We ran PET-MAD-S 1.6 (machine-learned potential) on the (001) face of monoclinic LaAs2 [P21/c] (20.3 Å thick) and found that its γ_surf is 1.00 J/m^2. When the (001) face of monoclinic Ir2La5 [C2/c] (10.9 Å thick) is calculated with optB88-vdW, the near-Fermi-level density of states (DOS, window half-width ≈ 0.2 eV) is 1.154 states/eV per atom. We ran HSE06 on the (11-20) face of trigonal RbGeVCl6 [P312] (6.5 Å thick) and found that its largest atomic spin magnetic moment is 1.761 μ_B. When the (10-10) face of trigonal Cu5Ni [P-3m1] (6.5 Å thick) is calculated with PBEsol, the computed band gap Eg is 0.00 eV. We ran sX-LDA on the (10-10) face of trigonal BiKS2 [P-3m1] (10.5 Å thick) and found that its EA is 3.58 eV. We ran PBEsol on a neutral Cu vacancy (site 4 of 4) in Cu3P [P63cm] (24-atom cell, P-rich) and found that its defect formation enthalpy ΔHf is -0.23 eV. When the (11-20) surface of BaRhBiO6 [P312] (10.8 Å film) is calculated with HSE06, the VBM depth below vacuum is 6.71 eV. When a film, in (001) orientation, of HgCdTe2 (about 12 Å thick, orientation given in the ordered crystal's axes, with sulfur in place of the outermost tellurium) is calculated with WC, the EA is 4.20 eV.